Calculated properties

formula; space group; case; theory; remark; result
Ni2ReSn; Fm-3m; -; r2SCAN meta-GGA; doubtful: it includes the strain energy of another functional's geometry; formation enthalpy 0.29 eV atom⁻¹
kappa-aluminum(III) oxide; -; (001) plane strained biaxially by -2%; r2SCAN meta-GGA; -; CBM effective mass 0.40 m₀
Ti2NbRu3; P4/mmm; -; MACE-MPA-0 (machine-learned potential); -; "elastic tensor component C44 59.98 GPa; Poisson's ratio from the Hill-averaged bulk and shear moduli 0.352; vL (polycrystal) 5.885 km s⁻¹; isotropic aggregate VS 2.813 km s⁻¹; Debye characteristic temperature from elastic data 381.6 K"
Al3NPAs; P3m1; (0001) plane strained biaxially by +2%; DFT (PBEsol); -; strain perpendicular to the (0001) plane -1.008 %
LaFe4Sb12; Im-3; -; DFT (PBE); -; largest local magnetic moment (spin contribution) 0.331 Bohr magnetons
dicesium tin hexaiodide (Cs2SnI6); Fm-3m; -; DFT-LDA; -; B0 17 GPa
Ba3HfSn2O9; P4/mmm; -; DFT (PBE); -; calculated minimum vertical band gap 1.557 eV
diindium trioxide (In2O3); P3_121; (11-20) plane strained biaxially by -0.5%; DFT (PBEsol); doubtful: the gap is so narrow that the bands may be inverted; orientationally averaged effective hole mass (harmonic average) 1.953 m₀